Calculated properties

1. Sn4S2SeTe [Pm, #6]: rev-vdW-DF2 theoretical energy band gap 0.45 eV